DFT results

Lu₂WO₆ in No. 13, neutral v_Lu center, site 4g at 0.3 0.32 0.92, Lu-rich
functional: r²SCAN
formation energy: 13.12 eV